DFT results

Within PET-OMat-S (machine-learned potential), monoclinic Ag1 Cu4 In2 Ni1 in Pm is found to have a wavenumber of the lowest-lying optical phonon at the Brillouin zone centre (negative if imaginary) of 54.33 cm⁻¹.
Within PBEsol, trigonal C1 Mg2 N1 Ti4 in P-3m1 (uniaxial [0001] strain of -2%) is found to have a volume of 14.5 Å3/atom.